DFT results

Crystal & Symmetry & Functional & Result \\
\hline
Li$_{3}$TeI & P2$_{1}$/m & r2SCAN+rVV10 shifted to the HSE06 gap & refractive index at 589 nm (at 6° from c) 2.05; refractive index at 589 nm (nearly perpendicular to the bc plane) 2.07; refractive index at 589 nm (along b) 2.07 \\
CuPtNi$_{2}$Sc$_{4}$ & R-3m & DFT-r2SCAN & interband ε2 (3 eV) 7.6; interband ε2 (5 eV) 9.5 \\